DFT results

B interstitial in a Ti<sub>3</sub>AlC(001)/monoclinic HfO<sub>2</sub>(001)/Ti<sub>3</sub>AlC(001) stack, 7.5×10¹³ cm⁻² in the outer plane of the electrode at interface 1 by r2SCAN meta-GGA (remark: one site in one model) -> length of the B atom's shortest bond, to Al 2.12 Å, Bader charge of the B atom -2.64 e